Within r2SCAN, SnSi2Ge3 [Cc, monoclinic] is found to have a hole mass (harmonic mean over directions) of 0.118 m_e.
Within PBEsol, GeSi3O8 [C2, monoclinic] (+1.6% uniaxial strain along [010], other dimensions held) is found to have a hole mass (harmonic mean over directions) of 2.416 m_e, an energy relative to the unstrained cell of 0.485 meV/atom and a uniaxial stress, positive in tension of 0.741 GPa.
CsSnClIBr [P4/mmm, tetragonal] (-1.2% uniaxial strain along [100]) was studied in r2SCAN, where its hole mass (harmonic mean over directions) equals 0.042 m_e and its uniaxial stress, positive in tension equals -0.577 GPa.
Within PBE, CuGaI4 [I-4, tetragonal] (+2.25% biaxial strain in the (001) plane, other dimensions held) (remark: doubtful) is found to have a hole mass (harmonic mean over directions) of 1.636 m_e.